Calculations on indium arsenide (InAs) (F-43m, #216) (under equibiaxial tensile strain in the (110) plane, relaxed along the normal) with DFT (r2SCAN) yield an in-plane normal stress along [001] at maximum stress (tension positive) of 9.70 GPa, an in-plane normal stress perpendicular to [001] at maximum stress (tension positive) of 10.1 GPa, a shortest In–As bond length at peak stress among bonds present in the unstrained crystal of 2.74 Å and a longest In-As distance at maximum stress among pairs that are neighbours in the undeformed lattice of 3.10 Å.

With DFT (r2SCAN), we obtain for BAs (F-43m) (in uniaxial strain normal to (100), lateral lattice held) an in-plane normal stress along [010] at maximum stress (tension positive) of 1.79 GPa, an in-plane normal stress perpendicular to [010] at maximum stress (tension positive) of 1.79 GPa, a shortest B–As bond length at peak stress among bonds present in the unstrained crystal of 2.32 Å and a longest B-As distance at maximum stress among pairs that are neighbours in the undeformed lattice of 2.32 Å.